How well do first-principles methods describe NaY3SiS7 (P63)?

Lattice constant c
- expt.: 5.706 Å (hexagonal, single crystal)
- calculated, HSE06 hybrid DFT: 5.688 Å